Computed values

Pt2 Si2 Th1 in P4/nmm, no. 129 | r2SCAN | charge-current spin polarization Pj (majority spin positive) 0.0 % | minimum plasma frequency over all directions 2.27 eV | largest plasma energy ħω_p along any direction 4.71 eV | product of bulk resistivity and electron mean free path 19.0 10⁻¹⁶ Ω m² | best-axis resistivity scaling figure of merit ρ0 × λ 14.1 10⁻¹⁶ Ω m² | worst-axis ρλ product 62.4 10⁻¹⁶ Ω m²
Ca1 Pt1 Si1 in P2₁/c, no. 14 | r2SCAN | charge-current spin polarization Pj (majority spin positive) 0.0 % | minimum plasma frequency over all directions 2.04 eV | largest plasma energy ħω_p along any direction 2.97 eV | product of bulk resistivity and electron mean free path 37.3 10⁻¹⁶ Ω m² | best-axis resistivity scaling figure of merit ρ0 × λ 30.4 10⁻¹⁶ Ω m² | worst-axis ρλ product 60.8 10⁻¹⁶ Ω m²
Y3Al in P63/mmc | PBE | charge-current spin polarization Pj (majority spin positive) 0.0 %